Simulation summary

r²SCAN predicts that C on Si's site in beta-Si3N4 (P63/m) (net spin 0 μB at charge -2 and 1 μB at charge -3) (remark: one charge is never the lowest (negative U); other motions may carry the capture; one vibration describes it poorly; from an extrapolated curve; such barriers missed their lab check, and real ones can be far lower) has a Marcus capture barrier (hole capture at charge -3) of 0.76 eV.

HISS predicts that Mg incorporated on the Si sublattice adjacent to P incorporated on the C sublattice (Mg_{Si}–P_{C}) in 4H-SiC (P6_3mc) (on the quasi-cubic site of C and the quasi-cubic site of Si, net spin 2 μB at charge +1 and 1 μB at charge 0) (remark: the spin is unsure; such barriers missed their lab check, and real ones can be far lower) has a Marcus capture barrier (hole capture at charge 0) of 0.03 eV.

r²SCAN gives W incorporated on the Hf sublattice adjacent to an O monovacancy (W_{Hf}–V_{O}) in monoclinic HfO2 (P2_1/c) (on O bonded to 4 Hf at 2.20 Å on average, magnetization 1 μB per cell at charge +1 and 2 μB per cell at charge 0) (remark: the host also self-traps holes; such barriers missed their lab check, and real ones can be far lower) a Marcus capture barrier (hole capture at charge 0) of 1.56 eV.

DD-r2SCAN gives a substitutional Pt atom adjacent to Li in an interstitial position (Pt_{Si}–Li_{i}) in diamond cubic Si (net spin moment: 0 μB for charge +1, 1 μB for charge 0) (remark: the spin is unsure; such barriers missed their lab check, and real ones can be far lower) a Marcus capture barrier (electron capture at charge +1) of 0.88 eV and a Marcus capture barrier (hole capture at charge 0) of 0.39 eV.

r²SCAN predicts that a Si monovacancy (V_{Si}) in ZrSiO4 (I4_1/amd) (net spin moment: 1 μB for charge -3, 0 μB for charge -4) (remark: one charge is never the lowest (negative U); other motions may carry the capture; the carrier moves to other atoms on the way, and a lower barrier may exist; such barriers missed their lab check, and real ones can be far lower) has a Marcus capture barrier (hole capture at charge -4) of 0.11 eV.

DD-r2SCAN gives Fe incorporated on the Ga sublattice adjacent to a Ga monovacancy (Fe_{Ga}–V_{Ga}) in wurtzite GaN (P6_3mc) (net spin moment: 2 μB for charge 0, 3 μB for charge -1) (remark: the spin is unsure; may be a broken-symmetry spin state; the carrier changes its orbital on the way; such barriers missed their lab check, and real ones can be far lower) a Marcus capture barrier (electron capture at charge 0) of 1.05 eV.

HISS gives As on Ga's site next to a vacancy of Ga in zinc-blende GaAs (F-43m) (net spin 2 μB at charge +1 and 1 μB at charge 0) (remark: the same atoms are lower as another defect; the spin is unsure; such barriers missed their lab check, and real ones can be far lower) a Marcus capture barrier (electron capture at charge +1) of 1.49 eV and a Marcus capture barrier (hole capture at charge 0) of 0.00 eV.

r²SCAN predicts that a vacancy of Ga next to interstitial H in beta-Ga2O3 (C2/m) (on the Ga site with 4 O neighbours at a mean 1.84 Å, net spin 1 μB at charge -1 and 0 μB at charge -2, in a metastable form at charge -1) (remark: from an extrapolated curve; such barriers missed their lab check, and real ones can be far lower) has a Marcus capture barrier (electron capture at charge -1) of 0.61 eV.

DD-r2SCAN predicts that S incorporated on the O sublattice (S_{O}) in α-quartz GeO2 (total spin moment of 0 μB in the +2 charge state and 1 μB in the +1 charge state, with a metastable structure in the +2 charge state) (remark: the same atoms are lower as another defect; a lower electronic state was found; other motions may carry the capture; one vibration describes it poorly; such barriers missed their lab check, and real ones can be far lower) has a Marcus capture barrier (electron capture at charge +2) of 0.53 eV.

r²SCAN predicts that Cu incorporated on the Y sublattice (Cu_{Y}) in bixbyite Y2O3 (on Y bonded to 6 O at 2.28 Å on average, magnetization 1 μB per cell at charge -1 and 0 μB per cell at charge -2) (remark: it has rearranged away from the named sites; the host also self-traps holes; such barriers missed their lab check, and real ones can be far lower) has a Marcus capture barrier (hole capture at charge -2) of 0.26 eV.

DD-r2SCAN gives Zn on Al's site next to interstitial H in alpha-Al2O3 (R-3c) (net spin 1 μB at charge +1 and 0 μB at charge 0) (remark: the carrier changes its orbital on the way; such barriers missed their lab check, and real ones can be far lower) a Marcus capture barrier (hole capture at charge 0) of 0.00 eV.

HISS predicts that S incorporated on the O sublattice adjacent to Sn incorporated on the Si sublattice (S_{O}–Sn_{Si}) in alpha-quartz SiO2 (total spin moment of 0 μB in the +2 charge state and 1 μB in the +1 charge state, with a metastable structure in the +1 charge state) (remark: it has rearranged away from the named sites; one charge is never the lowest (negative U); one vibration describes it poorly; such barriers missed their lab check, and real ones can be far lower) has a Marcus capture barrier (electron capture at charge +2) of 2.07 eV, a classical capture barrier from the configuration-coordinate curves (hole capture at charge +1) of 0.26 eV and a Marcus capture barrier (hole capture at charge +1) of 0.06 eV.